Mg2ScCu in F-43m, on the lattice of Mg2ScPd by PBEsol -> bulk resistivity at room temperature 23 micro-ohm cm
VWCN in P3m1, +1.6% uniaxial strain along [11-20] by PBEsol (remark: doubtful) -> bulk resistivity at room temperature 22 micro-ohm cm
Nb4SiGeC2 in P-6m2 by r²SCAN -> bulk resistivity at room temperature 21 micro-ohm cm
Ru3AuAl4 in Pmmm by r²SCAN -> bulk resistivity at room temperature 4 micro-ohm cm
BaCa2Al in P4/mmm, on the lattice of BaCa2Mg by PBEsol -> bulk resistivity at room temperature 65 micro-ohm cm
Hf2Zr2CN3 in Pmm2 by r²SCAN -> bulk resistivity at room temperature 16 micro-ohm cm
Zr3Ti3CuSe2 in P-62m by r²SCAN -> bulk resistivity at room temperature 48 micro-ohm cm
YPd5Te in P4/mmm by PBEsol -> bulk resistivity at room temperature 42 micro-ohm cm
Ta3W2Ru in P4/mmm by r²SCAN -> bulk resistivity at room temperature 11 micro-ohm cm
PdCu4Sn in F-43m by PBEsol -> bulk resistivity at room temperature 19 micro-ohm cm
LuCoBN in P4/nmm by PBEsol -> bulk resistivity at room temperature 12 micro-ohm cm
Pt3Cu in I4/mmm by PBEsol -> bulk resistivity at room temperature 20 micro-ohm cm
ZrNbGe2Sb2 in P4mm by PBEsol -> bulk resistivity at room temperature 26 micro-ohm cm
Sc3CoAl3Sn2 in P-62m by r²SCAN -> bulk resistivity at room temperature 27 micro-ohm cm
CuAl7 in P-1, on the lattice of AgAl7 by r²SCAN -> bulk resistivity at room temperature 6 micro-ohm cm
ZrPd3 in Pm-3m by r²SCAN -> bulk resistivity at room temperature 16 micro-ohm cm